Crystal  Space group  System  Functional  Remark  Result
K2CuO2  I4/mmm  (110) surface, 10.9 Å film  DFT-HSE06  -  ionisation energy 4.64 eV
TiTl₂LiCl₆  R3̄  -  DFT (LDA)  -  mean density of states in a window of roughly ±0.2 eV centred on EF 0.699 states/eV per atom; spin polarization around the Fermi energy 100 %; largest atomic spin magnetic moment 0.773 Bohr magnetons
Ti6ZnGa  P4/mmm  neutral Ti vacancy (next to 2 Ga, 8 Ti and 2 Zn), 32-atom cell  DFT-HSE06  -  mean density of states in a window of roughly ±0.4 eV centred on EF 0.769 states/eV per atom
HfRuFeGa  F-43m  -  DFT-PBEsol  -  formation energy from the elements -0.42 eV per atom
CoPdAu2In  P3m1  Ag substituting for In, 1 in 6  PET-OMat-S (machine-learned potential)  -  ΔE_sub 0.94 eV
Zr₂Hf₂S₅Te₃  Pm  sheet, 1-layer-thick film  HSE06+D3(BJ)  doubtful: it includes the strain energy of another functional's geometry  formation energy from the elements -1.37 eV per atom
HgCs₂ClBr₃  Immm  (1 0 0) slab, thickness t = 10.9 Å  DFT-HSE06  -  avg. NN distance rNN 2.962 Å; geometric slab thickness excluding atomic radii 8.690 Å; shortest interatomic distance 2.602 Å
AuPd₅  Cmmm  -  DFT-r2SCAN  -  mean density of states in a window of roughly ±0.2 eV centred on EF 1.659 states/eV per atom
InFeZr₂  P4/mmm  (1 1 0) slab, thickness t = 6.7 Å  DFT (LDA)  doubtful  net magnetization 0.00 μ_B/atom
CuAuYSi₂  -  (100) film, approximately 10 Å thick  optB88-vdW  -  workfunction 4.47 eV
PtIrScMg  P4mm  -  DFT-r2SCAN  -  mean density of states in a window of roughly ±0.4 eV centred on EF 0.237 states/eV per atom
RuMo₂NbN₄  P3m1  neutral vacant Ru site (Va_Ru), 32-atom supercell, referenced to the pure elements  revTPSS  doubtful: it includes the strain energy of another functional's geometry  formation energy E_f -1.88 eV